Computed values

orthorhombic SrGeO3 (P2_12_12_1) | the RPA on formation and cohesion (on PBEsol's orbitals) | RPA formation energy -2.50 eV atom⁻¹ | RPA atomization energy per atom 4.97 eV atom⁻¹
orthorhombic Pd3Ge (Cmcm) | the RPA on formation and cohesion (on PBEsol's orbitals) | RPA formation energy -0.44 eV atom⁻¹ | RPA atomization energy per atom 4.00 eV atom⁻¹
orthorhombic Sr2CaAs2 (Cmc2_1) | the RPA on formation and cohesion (on PBEsol's orbitals) (remark: from grey As) | RPA formation energy -1.25 eV atom⁻¹
BN (P63/mmc) | the RPA on formation and cohesion (on PBEsol's orbitals) | RPA formation energy -1.26 eV atom⁻¹ | RPA atomization energy per atom 6.42 eV atom⁻¹ [measured: formation enthalpy = -254.4 kJ/mol (hexagonal, 298 K), cohesive energy = 6.6 eV per atom (hexagonal)]